DFT results

Calculations on ordered Rb₀.₅Na₀.₅PbBi in P3m1 with HSE06 yield a ρ of 6.756 g/cm³, an average nearest-neighbour interatomic distance of 3.214 Å, a cell parameter a of 4.673 Å, a unit cell dimension c of 12.23 Å and a mean first-shell distance ⟨R⟩ for the Bi site of 3.151 Å.
With PBEsol, we obtain for FeNi in R-3m a ρ of 8.823 g/cm³, an average nearest-neighbour interatomic distance of 2.474 Å, a cell parameter a of 2.474 Å, a unit cell dimension c of 12.20 Å and a shortest Ni nearest-neighbor distance of 2.474 Å. In the lab, FeNi (tetrataenite, P4/mmm) shows a density of 8.275 g/cm³ (calculated from cell).